Computed values

Task: estimate the B3LYP-D4/C-PCM with no outer waters result for aqueous [WO2(H3SiO4)2(OH)]⁻ (distorted trigonal bipyramidal, singlet, ligand bound by 2 O, protonated at O ×6; ligand, in any protonation state: silicate).
Answer: O–H distance for the bond involving the most positive hydrogen atom 0.969 angstrom, zero-point vibrational energy 300.5 kJ/mol and tungsten coordination number (CN) 5

Task: estimate the r2SCAN result for calcium and tantalum co-doped tetragonal-phase ZrO₂ (P42/nmc), at 6.25% and 12.5% of cation sites, respectively (stress-free, one quasi-random Zr26Ta4Ca2O64 cell) (remark: not checked against measurements; the tetragonal cell has distorted in this method).
Answer: calculated band-gap energy (counting any defect levels) 4.31 eV

Q: What does LAK on r2SCAN geometries give for GaSb (F-43m) with Te on 1.56% of the Sb sites (2.7×10²⁰ cm⁻³) (periodic array of neutral dopants, at the undoped r2SCAN+rVV10 lattice, no spin-orbit coupling) (remark: not checked against measurements)?
A: The Fermi energy referenced to the CBM (RBA, dopant-free host, same electron density) is 0.349 eV and the Fermi-level density of states N(E_F) for the same number of electrons in rigid host bands is 2e+21 per eV per cm³.

Q: What does r2SCAN on HSE06 geometries give for a vacancy of O next to a vacancy of O in ZrSiO4 (I41/amd) (charge +1, spin 1/2, about C2v symmetry, nucleus: Si with 2 O at 1.65 Å, with the most spin)?
A: The net unpaired spin inside the atomic Voronoi polyhedron is 0.355 electrons.

Q: What does r2SCAN+rVV10 give for the reaction GaCl3(g) + H* → GaCl2* + HCl(g) (exchange with a surface group; the two bonds swap partners) at a surface Ge atom on H-covered Ge(110) (1.36 nm² cell) (remark: not checked against measurements)?
A: The binding energy before reaction (negative if bound) is -0.71 eV, the ΔE_rxn from the separated reactants to the separated products is 0.08 eV, the product-complex energy relative to the separated reactants (products adsorbed, not yet desorbed) is -0.21 eV and the energy needed to release the adsorbed product into the gas phase is 0.29 eV.

Q: What does r2SCAN+rVV10 give for the band of the symmetric C-H stretch of CH3 bonded to O (one mode per cell) at the reacting site after the step O-HfCl3* + MeOH → O-HfCl2(OMe)* + HCl (earlier: HfCl4 binds at O-H and loses Cl as HCl) on SiO₂(101) (α-cristobalite, 4.9 single silanols/nm²) (1.6 nm² cell) (remark: not checked against measurements; the product may have lower forms)?
A: The out-of-plane IR intensity per cell is 0.6 km/mol.

Task: estimate the RPBE//rev-vdW-DF2 result for the dissociation of adsorbed Si₂H₆ into adsorbed SiH₃SiH₂ and adsorbed H on the Si-terminated (011) surface of PtSi (b < a < c setting) precovered with 15.8 Si per nm² (1.58 nm² cell) (remark: the search may have missed a lower arrangement of the layer).
Answer: TS energy vs. gas-phase reactant 0.89 eV

Task: estimate the HSE06 result for a Si vacancy with 2 N in place of 2 C beside it near the interface of nitrided SiO2 on the polar faces of 4H-SiC (3.2 Å into the 4H-SiC from interface 1, the Si face, (0001), of 4H-SiC against nitrided SiO2) (remark: one site in one model).
Answer: net magnetic moment (spin only) in charge state -2 0.00 μ_B

Task: estimate the r2SCAN+rVV10 result for a 6-atom Ta cluster on bare ZrN(100) (lowest flat-lying form).
Answer: min. d(Ta–Ta), intracluster 2.61 angstrom, minimum distance to surface N atoms 2.04 angstrom, Σq_Bader over the cluster atoms 0.32 e, sum of the Hirshfeld spin moments of the cluster atoms 3.0 μ_B and cluster–support adhesion energy, E_adh (gas-phase cluster fixed in the adsorbed geometry as reference, positive for binding) 21.45 eV

Q: What does PBEsol on r2SCAN geometries give for Y substituting for Mo in amorphous Mo₂C (mean over sites) (remark: not checked against measurements; a learned potential made the glass)?
A: The substitutional formation energy referenced to bulk Y and bulk Mo is 0.86 eV.

Task: estimate the optB88-vdW on rev-vdW-DF2 geometries result for an ordered monolayer of the phosphonic acid C6H6F9O3P (R-PO(OH)2 → RPO3H* + H*, R = 1H,1H,2H,2H-perfluorohexyl, H* on a surface anion) on bare monoclinic ZrO2(-111) (3.38 molecules per nm², 3 per cell) (remark: not checked against measurements).
Answer: energy of reaction per attached molecule starting from the unfunctionalised substrate and the gas (negative if downhill) -3.82 eV

Q: What does rev-vdW-DF2 give for SiH₂I₂(ads) → SiHI₂(ads) + H(ads) on Si-terminated CoSi₂(111), CO-precovered at 3.6 nm⁻² (1.12 nm² cell) (remark: this method missed its lab check on clean surfaces' barriers; the clean surface's value is doubtful)?
A: The TS energy shift, covered minus clean surface, gas-referenced is 0.28 eV.

Task: estimate the HSE06 on r2SCAN geometries result for a Ga atom (bonded to 4 O and 1 H; to 5 O without the defect; 1.93 Å from the defect) at an O vacancy with one H 2.9 Å away (charge -1; as H on metal; the missing O was bonded to 3 Ga; the metals nearest to the vacant site are Ga at 1.3 Å, Ga at 1.6 Å, Ga at 2.6 Å, Ga at 3.5 Å and Ga at 3.5 Å) in a-Ga₂O₃ (remark: such values missed their lab check; a learned potential made the glass; metals trap two of the electrons).
Answer: ⁷¹Ga quadrupolar coupling constant C_Q -21.4 MHz

Q: What does r2SCAN give for bismuth diffusion by exchange with a vacancy in C1 Zr1 (Fm3̄m) (on C's site, paired with a vacancy of C)?
A: The QTAIM (Bader) net atomic charge of Bi at the saddle point is -0.54 e, the μ(Bi) at the transition state is 0 μ_B, the defect relaxation volume in the saddle-point configuration is 32.7 Å3, the minimum Bi-C distance at the transition state is 2.22 angstrom and the minimum Bi-Zr distance at the transition state is 2.64 angstrom.

Task: estimate the r2SCAN ΔSCF on r2SCAN+rVV10 geometries result for a Cl atom (in Cl3Si; bonded to Si; Cl-Si 2.21 Å) of the adsorbed product of the step N-H* + SiCl4 → N-SiCl3* + HCl on AlN(101̄0) slab with each top Al terminated by a single NH₂ and each top N by a single H (coverage 1.08 per nm²) (remark: its lab check passed, but had no case like this; the product may have lower forms).
Answer: E_B(Cl 2p3/2) (adsorbate-free surface E_vac = 0, calibrated to one experimental line) 202.11 eV

Task: estimate the HSE06 on r2SCAN geometries result for an O atom (bonded to 2 Ga and 1 Zn at 1.81 to 2.02 Å) in amorphous oxide of Ga and Zn in the atomic ratio 5:1 (defect-free, quenched sample 4) (remark: such values missed their lab check; a learned potential made the glass).
Answer: ¹⁷O quadrupole coupling C_Q (eQV_zz/h) 5.45 MHz

Task: estimate the HSE06 on r2SCAN geometries result for an O atom (bonded to 3 In and 1 Ga; 2.85 Å from the defect) at an O vacancy holding one H (charge -1; as H on metal; the missing O was bonded to 2 In and 2 Ga; nearest metals Ga at 2.3 Å, In at 2.3 Å, Ga at 2.5 Å, In at 2.7 Å and Ga at 2.8 Å) in amorphous In-Ga oxide (In:Ga = 1:1) (remark: such values missed their lab check; a learned potential made the glass; it may ionize in a larger cell; metals trap two of the electrons, and in HSE06 such forms are almost never as stable as charge +1).
Answer: ¹⁷O quadrupole coupling C_Q (eQV_zz/h) -3.52 MHz

Q: What does HSE06 on r2SCAN geometries give for a Ga atom (bonded to 4 O at 1.83 to 1.90 Å) in amorphous InGaZnO_x (In/Ga/Zn molar ratio 2/1/2) (defect-free, quenched sample 6) (remark: such values missed their lab check; a learned potential made the glass)?
A: The ⁷¹Ga quadrupolar coupling constant C_Q is 18.4 MHz.

Q: What does r2SCAN on r2SCAN+rVV10 geometries give for intact adsorbed SiMe(NMe2)3 on bare Cu(111) (coverage 1.14 per nm²)?
A: The Φ_(surface+adsorbate) is 2.85 eV.

Q: What does r2SCAN give for silicon on the phosphorus site in zincblende GaP (charge -1)?
A: The ⟨q_Bader⟩ over 4 Ga atoms at 2.3 Å from the defect centre is 0.56 e and the ⟨q_Bader⟩ over 11 P atoms at 3.9 Å from the defect centre is -0.80 e.

Task: estimate the r2SCAN+rVV10 result for a C atom (in C11H10Co2O5; bonded to 2 C and 2 Co) of the adsorbed product of the step CCTBA → CO* + C11H10Co2O5* (CCTBA dissociates at its Co-C bond) on bare (0001) surface of α-Al₂O₃ (coverage 0.73 per nm²) (remark: the product may have lower forms).
Answer: length of the shortest carbon–carbon bond 1.33 angstrom, d_max(C–C) 1.51 angstrom, minimum bond distance r_min(C–Co) 1.94 angstrom, maximum C–Co bond length 2.06 angstrom and Δz above the uppermost heavy atom of the adsorbate-free surface 3.5 angstrom

Q: What does rev-vdW-DF2 give for the reaction Mo(CH2CHCH2)Cp(CO)2* + O* → Mo(CH2CHCH2)Cp(CO)* + CO2* on Mo(321) precovered with 10.8 O per nm² (1.67 nm² cell) (remark: this method missed its lab check on clean surfaces' barriers; an adsorbed state may be short-lived; it may split as it lands; the barrier may be far too high, as the path may not begin at the reactant's lowest pose; the layer rearranges into a higher form than its reference, and a lower one may exist; only an estimate, as no saddle converged)?
A: The reaction barrier referenced to the separately adsorbed reactants is 2.45 eV.

Q: What does r2SCAN give for O_i in the interfacial region of HfSiO₄ on Si(001) (0.8 Å into the Si from interface 2, the lower (001) face of Si against HfSiO4, bonded to 2 Si at charge 0, bonded to 1 Hf + 1 Si at charge -2) (remark: one site in one model; one charge is only metastable; its depth differs with its charge; the same calculation in HSE06 missed its lab check)?
A: The E_t − E_v (0/-1), Si is 2.05 eV.

Q: What does HSE06 ΔSCF on r2SCAN+rVV10 geometries give for a Co atom (in C3HCoNO4; bonded to 3 C and N, and to Si of the surface) of reacted Co(CO)3(NO) (turned into C3HCoNO4 (with H from the slab, on Si)) on Si(100)-(2×1), with one OH and one H on each dimer, and every OH on the same side of the row (coverage 0.85 per nm²) (remark: its lab check passed, but had no case like this; the surface is metastable, as it has a lower form; its calibration, in a metal, may not carry over; other products may be lower; less sure for a transition metal in a compound)?
A: The E_B(Co 2p3/2) (adsorbate-free surface E_vac = 0, calibrated to one experimental line) is 784.64 eV.